| formula | space group | functional | result |
|---|---|---|---|
| Ga₅CuBa₂ | Cmcm, No. 63 | r²SCAN | unscreened intraband plasma energy 2.65 eV; smallest principal Drude plasma energy ħω_p 1.90 eV; energy of the lowest plasmon mode 11.13 eV; solar energy absorption of an opaque layer 47 %; visible transmittance T_vis at a film thickness of 10 nm 23 %; spectral extent of optical hyperbolicity 0.00 eV |
| CuRhYGe₂ | I4̄m2, No. 119 | r²SCAN | unscreened intraband plasma energy 4.82 eV; smallest principal Drude plasma energy ħω_p 4.18 eV; energy of the lowest plasmon mode 15.81 eV; −ε′/ε″ (633 nm) 0.02; solar energy absorption of an opaque layer 43 %; visible transmittance T_vis at a film thickness of 10 nm 40 % |
| Ti₆GeBi₂ | P6̄2m, No. 189 | r²SCAN | unscreened intraband plasma energy 1.49 eV; smallest principal Drude plasma energy ħω_p 1.43 eV; energy of the lowest plasmon mode 17.44 eV; −ε′/ε″ (633 nm) 0.11; solar energy absorption of an opaque layer 45 %; visible transmittance T_vis at a film thickness of 10 nm 32 % |
| Ru₆VSc₅ | Cmmm, No. 65 | r²SCAN | unscreened intraband plasma energy 5.72 eV; smallest principal Drude plasma energy ħω_p 5.60 eV; energy of the lowest plasmon mode 11.17 eV; solar energy absorption of an opaque layer 41 %; visible transmittance T_vis at a film thickness of 10 nm 19 %; spectral extent of optical hyperbolicity 0.00 eV |
| Y2AuSi3 | Fmmm | r²SCAN | unscreened intraband plasma energy 2.96 eV; smallest principal Drude plasma energy ħω_p 2.86 eV; energy of the lowest plasmon mode 15.60 eV; solar energy absorption of an opaque layer 49 %; visible transmittance T_vis at a film thickness of 10 nm 21 %; spectral extent of optical hyperbolicity 0.00 eV |
| ZrSc₂YS₄ | P2/m, No. 10 | r²SCAN | unscreened intraband plasma energy 5.80 eV; smallest principal Drude plasma energy ħω_p 5.36 eV; energy of the lowest plasmon mode 3.16 eV; width of the transparency window above the plasmon 0.00 eV; −ε′/ε″ (633 nm) 2.9; solar energy absorption of an opaque layer 22 % |
| Ga₅IrU | P4/mmm, No. 123 | r²SCAN | unscreened intraband plasma energy 1.57 eV; smallest principal Drude plasma energy ħω_p 1.06 eV; energy of the lowest plasmon mode 14.80 eV; solar energy absorption of an opaque layer 45 %; visible transmittance T_vis at a film thickness of 10 nm 24 %; spectral extent of optical hyperbolicity 0.00 eV |
| Rh₉YCa₂ | R3̄m, No. 166 | r²SCAN | unscreened intraband plasma energy 3.53 eV; smallest principal Drude plasma energy ħω_p 2.53 eV; energy of the lowest plasmon mode 9.88 eV; −ε′/ε″ (633 nm) 0.47; solar energy absorption of an opaque layer 31 %; visible transmittance T_vis at a film thickness of 10 nm 18 % |